With r2SCAN, we obtain for orthorhombic NiScSi$_{2}$ (Immm) a magnetic moment of 0.00 Bohr magnetons per atom. With r2SCAN+U, we obtain for VBr2Cl (Fddd) a largest atom-resolved magnetic moment of 1.82 μB, a magnetic polarization J of 0.00 T and an energy of the lowest non-ferromagnetic order relative to the ferromagnetic state of -3 meV per magnetic atom. Calculations on orthorhombic BiLa$_{4}$O$_{4}$Br (Cmmm) with r2SCAN+rVV10 yield a density of 6.81 g/cc, an energy above the convex hull of competing phases of -50 meV/atom and a cohesive energy per atom of 6.43 eV atom⁻¹. With r2SCAN0, we obtain for cubic HfGeF$_{6}$ (Fm$\bar{3}$m) a magnetic moment of 0.00 Bohr magnetons per atom. With r2SCAN, we obtain for hexagonal Be$_{3}$Tc$_{2}$B (P6$_{3}$/mmc) a density of 7.03 g/cc, an energy above the convex hull of competing phases of 129 meV/atom, a cohesive energy per atom of 5.35 eV atom⁻¹ and a density of states at the Fermi level of 0.35 per eV per atom. Calculations on tetragonal NiTa$_{4}$Se (P4/nmm) with r2SCAN+rVV10 yield a density of 13.86 g/cc, an energy above the convex hull of competing phases of 71 meV/atom, a cohesive energy per atom of 7.15 eV atom⁻¹ and a density of states at the Fermi level of 0.56 per eV per atom. Calculations on orthorhombic IrNi$_{3}$GdB (Cmm2) with r2SCAN yield a largest atom-resolved magnetic moment of 7.07 μB, a magnetic polarization J of 1.01 T, an abs(P(E$_{F}$)) of 30 % and an energy of the lowest non-ferromagnetic order relative to the ferromagnetic state of 8 meV per magnetic atom. With r2SCAN, we obtain for hexagonal Os$_{2}$Re$_{2}$N (P6$_{3}$/mmc) a magnetic moment of 0.00 Bohr magnetons per atom. With r2SCAN+rVV10, we obtain for orthorhombic EuLiPSe$_{4}$ (Ama2) an E$_{f}$ of -1.05 eV atom⁻¹. Calculations on PdTeBr6 (C2/c) with HSE06 yield a calculated direct band gap of 2.09 eV. With r2SCAN, we obtain for MoOs (Pm-3m) a magnetic moment of 0.00 Bohr magnetons per atom. Calculations on Cr$_{2}$CdS$_{4}$ thiospinel (transition: Curie) with r2SCAN+rVV10 fit to orders, Monte Carlo yield a T$_{C}$ from J$_{ij}$ fitted to energies of spin configurations of 123 K. Experimentally, Cr2CdS4 (Fd-3m) has a Curie temperature of 84.5 K (spinel, single crystal). Calculations on rhombohedral Hf$_{3}$Ca$_{2}$O$_{8}$ (R$\bar{3}$m) with HSE06 yield a volume of 14.2 Å3/atom. With r2SCAN+U, we obtain for ZnCoF5 (C2/c) a density of 4.29 g/cc and an energy above the convex hull of competing phases of 33 meV/atom. Calculations on rhombohedral Ir$_{2}$Lu$_{3}$ (R$\bar{3}$) with r2SCAN yield an E$_{f}$ of -0.91 eV atom⁻¹. With r2SCAN+U, we obtain for triclinic VCrKO$_{6}$ (P$\bar{1}$) a magnetic moment of 0.00 Bohr magnetons per atom. Calculations on rhombohedral ordered LaW$_{0.5}$Mo$_{0.5}$N$_{3}$ (R3) with r2SCAN+rVV10 yield a volume of 12.9 Å3/atom. Calculations on KLiCd3S4 (R3m) (pair: Cd Li) with a learned potential yield a MLIP-predicted minimum pair-swap energy ΔE$_{swap}$ of -0.02 eV and a relative energy of the lowest alternative ordering in a small cell (MLIP) of -3 meV/atom. Calculations on RbAuBr4 (C2/c) with HSE06 yield a calculated band gap of 2.44 eV. With r2SCAN+rVV10, we obtain for Ba2Sn (P42/mnm) a magnetic moment of 0.00 Bohr magnetons per atom. Calculations on Mg2ZnP2 (P3m1) with LAK yield a magnetic moment of 0.00 Bohr magnetons per atom. With PBE, we obtain for tetragonal Pd$_{3}$La$_{4}$Sb$_{8}$ (P$\bar{4}$2m) a magnetic moment of 0.00 Bohr magnetons per atom. With PBE, we obtain for tetragonal PdNiCo$_{2}$N (P4/mmm) a volume of 11.0 Å3/atom. Calculations on cubic NiCo$_{3}$Mn$_{2}$Ge$_{2}$ (Pn$\bar{3}$m) with r2SCAN yield a density of 8.67 g/cc, an energy above the convex hull of competing phases of -15 meV/atom, a cohesive energy per atom of 4.43 eV atom⁻¹ and a density of states at the Fermi level of 0.17 per eV per atom. With r2SCAN, we obtain for monoclinic Te$_{4}$O$_{11}$F$_{2}$ (C2/c) a volume of 12.0 Å3/atom. Calculations on orthorhombic GaNi$_{3}$Mg$_{2}$O$_{8}$ (Imm2) with r2SCAN yield a density of 5.13 g/cc, a cohesive energy per atom of 4.85 eV atom⁻¹ and a density of states at the Fermi level of 0.20 per eV per atom. With r2SCAN+rVV10, we obtain for monoclinic RuPb$_{2}$I$_{6}$ (P2$_{1}$/c) a magnetic moment of 0.00 Bohr magnetons per atom. With r2SCAN+U, we obtain for tetragonal MnKOCl$_{2}$ (I4/mcm) a volume of 19.5 Å3/atom. Calculations on orthorhombic SnSc$_{2}$F$_{8}$ (Immm) with r2SCAN+rVV10 yield a density of 3.56 g/cc, an energy above the convex hull of competing phases of 7 meV/atom and a cohesive energy per atom of 5.50 eV atom⁻¹. With r2SCAN, we obtain for trigonal EuB$_{2}$O$_{3}$F$_{2}$ (P321) an E$_{f}$ of -3.10 eV atom⁻¹. Calculations on hexagonal Gd$_{2}$CBr (P6$_{3}$/mmc) with a test of r2SCAN+rVV10's magnetic order (no splitting calculated) yield an average altermagnetic spin splitting (HSE06) of 0.000 eV. Calculations on NiSc7I12 (R-3) with r2SCAN+rVV10 yield a density of 4.91 g/cc, an energy above the convex hull of competing phases of -12 meV/atom and a cohesive energy per atom of 3.86 eV atom⁻¹.